Computed values

Task: estimate the HSE06 on r2SCAN geometries result for an O atom (bonded to 1 In and 2 Ga; 2.89 Å from the defect) at an O vacancy (charge +2; the missing O was bonded to 1 In, 1 Ga and 1 Zn; nearest metals In at 2.2 Å, Zn at 2.7 Å, Ga at 2.8 Å, Zn at 3.0 Å and Zn at 3.2 Å) in low-density amorphous InGaZnO4 (5.24 g/cm³) (remark: such values missed their lab check; a learned potential made the glass).
Answer: ¹⁷O QCC (C_Q) 5.36 MHz